compound	space group	system	functional	remark	ionization energy [eV]
MgBeSi2P4 (110) surface	I-4	MgSiP2 termination above P, from the bulk band edges	r²SCAN	-	5.31
ordered Sn0.25Ge0.75Te (110) surface	Pmn21	Te termination above Ge, from the bulk band edges	r2SCAN+rVV10	-	4.50
potassium hydrogen oxalate (KHC2O4)	P21/c	(11-2) slab, O termination above K, from the bulk band edges	r2SCAN+rVV10	-	6.38
Sr2Ir(OH)8	P21/c	(010) surface, ending in H over O, from the bulk band edges	HSE06	-	5.28
Au2InAlTe4 (102) surface	I-4	Te termination above Au2InAlTe3, from the bulk band edges	r2SCAN+rVV10	-	4.97
Na2Ga2GeSe6 (100) surface	Fdd2	Se termination above Na, from the bulk band edges	r2SCAN+rVV10	-	6.17
CrSb(PO4)2 (001) surface	P21/m	O termination above P, from the bulk band edges	HSE06	-	10.61
BaBiO(BO3)	Pnma	(100) slab, BiO3B termination above O, from the bulk band edges	r²SCAN	-	6.62
LuAP (LuAlO3)	Imma	(130) slab, half a plane of LuO termination above O, from the bulk band edges	HSE06	-	7.07
MgIn2SnAs4 (101) surface	I-42m	half a plane of Mg termination above As, from the bulk band edges	r2SCAN+rVV10	-	5.01
CuFeCr4S8 (331) surface	F-43m	half a plane of S termination above Cr, Fe, half a plane of S, 2 S, 2 Cr (out of 3 Cr) and 2 S, from the bulk band edges	r²SCAN	-	5.83
GaMo4Te4Se4 (111) surface	F-43m	Ga termination above Se, from the bulk band edges	HSE06	-	5.87
In2Ti2O7 (111) surface	C2/m	O termination above O and In, from the bulk band edges	r²SCAN	-	7.20
aluminum arsenate (AlAsO4)	I-4	(112) slab, half a plane of O termination above 2 O and AlAs, from the bulk band edges	HSE06	-	10.91
TiSn2O6	P42/mnm	(101) surface, ending in half a plane of Ti over O, from the bulk band edges	HSE06	-	8.34
CH5B9Br5Cs (101) surface	P4/nmm	H termination above H, from the bulk band edges	HSE06	-	6.85
lanthanum metaphosphate (LaP3O9)	C2221	(110) slab, LaO termination above 2 O, from the bulk band edges	HSE06	-	7.72
mercury(II) iodide nitrate (Hg(NO3)I)	Pnma	(013) slab, half a plane of I termination above half a plane of O, half a plane of O, half a plane of N, half a plane of O, half a plane of Hg, half a plane of Hg, half a plane of O, half a plane of N, half a plane of O, half a plane of O, half a plane of I and I, from the bulk band edges	HSE06	-	7.76
PbSnTe2 (001) surface	P4/mmm	PbTe termination above SnTe, from the bulk band edges	HSE06	-	3.68
Ba2CePtO6 (100) surface	Fm-3m	CePtO4 termination above O, from the bulk band edges	r²SCAN	-	4.62
Zn3(HPO4)(SeO3)2·H2O	P-1	(1-10) surface, ending in O over half a plane of O, half a plane of Se, H, half a plane of O, ZnSe, O and O, from the bulk band edges	r²SCAN	-	7.75
BaMg2FeH8 (10-10) surface	P-3m1	MgH2 termination above 2 H, from the bulk band edges	HSE06	-	5.29
ordered MgTe0.5Se0.5 (010) surface	Cm	Mg2TeSe termination above Mg2TeSe, from the bulk band edges	r2SCAN+rVV10	-	6.03
BaSrTeSe (10-11) surface	R3m	half a plane of Ba termination above Se, from the bulk band edges	HSE06	-	3.75
Nd3MnAlS7 (10-10) surface	P63	half a plane of Mn termination above 2 S, from the bulk band edges	r²SCAN	4f levels left out	4.92
alpha-calcium pentafluoroaluminate (110) surface	-	F termination above F and Ca, from the bulk band edges	r²SCAN	-	9.33
Cs2Al2Si3O10 (010) surface	Fdd2	AlO termination above O, from the bulk band edges	HSE06	-	8.04
Cu2Ga2SeS3	C2	(11-1) surface, ending in Cu over GaS2, from the bulk band edges	r²SCAN	-	5.26
magnesium nitride (Mg3N2)	Ia-3	(110) slab, Mg3N termination above 2 N, from the bulk band edges	HSE06	-	5.03
Ba4HfO6 (11-20) surface	R-3c	2 Ba termination above 2 O, from the bulk band edges	r²SCAN	-	3.53
Sr2MnWO6 (001) surface	P21/c	half a plane of Sr termination above O, from the bulk band edges	r2SCAN+U	-	3.03
Al2WO6	P42/mnm	(101) surface, ending in O over Al, O, O and W, from the bulk band edges	HSE06	-	7.72